Calculated properties

[PBEsol] InPO₄ (I4₁/amd, #141): elastic-constant Debye temperature T_D = 514.3 K
[PBEsol] SiGe (P3m1, #156): elastic-constant Debye temperature T_D = 431.5 K
[PET-OMat-S (machine-learned potential)] B₄N₃P (Amm2, #38): elastic-constant Debye temperature T_D = 1396 K
[PBE] GeC3 (P-4m2): elastic-constant Debye temperature T_D = 1050 K
[PET-MAD-S 1.6+D3(BJ) (machine-learned potential)] Al₄PAs₂Sb (Cm, #8): elastic-constant Debye temperature T_D = 372.0 K
[PBEsol] AgO (P42/mmc): elastic-constant Debye temperature T_D = 168.6 K
[PBEsol] Sn (P6₃/mmc, #194): elastic-constant Debye temperature T_D = 202.0 K [observed: Sn (I41/amd): Debye temperature = 200 K (low-temperature value)]
[PBEsol] NbTiC₂ (P4/mmm, #123): elastic-constant Debye temperature T_D = 872.3 K